[r2SCAN+rVV10] (110) crystal face of the non-centrosymmetric orthorhombic Pca2_1 polymorph of ZrO2, polar axis c, bare, lowest termination found (remark: not checked against measurements): surface energy = 1.89 J/m²